Computed values

Crystal  System  Method  Aluminum-27 nuclear quadrupole coupling eQV_zz/h [MHz]  N↑ − N↓ in the atom's Voronoi cell [electrons]
corundum (alumina)  Si_{Al}-H_{i} pair, charge -1, spin 1/2, about C3 symmetry, nucleus: Al with 6 O at 1.88 to 1.96 Å, 3.1 Å from the atom with the most spin  PBEsol on HSE06 geometries  2.05  0.001
aluminum nitride  Vac_{N}, charge +2, spin 1/2, about C3v symmetry, nucleus: Al with 3 N at 1.82 Å, 3.66 Å from the atom with the most spin  PBEsol on HSE06 geometries  27.1  0.074